Ni2PtCo2(001) surface (C2/m, No. 12), 12.1 Å thick by r²SCAN → net magnetization 1.15 Bohr magnetons per atom
Pb3Co11Si2 (P4/mmm, No. 123) by GGA-PBEsol → net magnetization 0.57 Bohr magnetons per atom
FeCuSr2O3S (P4/nmm, No. 129) by r²SCAN (remark: doubtful: a reported test of magnetic order or of stability may not show what is said of it) → net magnetization 0.60 Bohr magnetons per atom
V2ZrHfS8 (C2/m, No. 12) by rVV10 → net magnetization 0.17 Bohr magnetons per atom
CoZrBC, (100)-oriented film, around 10 Å in thickness, indices relative to the ordered structure's axes, outermost Co exchanged for Mn by r²SCAN → net magnetization 0.24 Bohr magnetons per atom
MoMnIn2O6 (R3, No. 146) by GGA-PBEsol → net magnetization 0.69 Bohr magnetons per atom
FeTa5(101) surface (P4/mmm, No. 123), 12.1 Å thick by mBEEF → net magnetization 0.13 Bohr magnetons per atom
NiAgCu2 (R3m), (11-20) surface, 6.6 Å film by vdW-DF-cx → net magnetization 0.09 Bohr magnetons per atom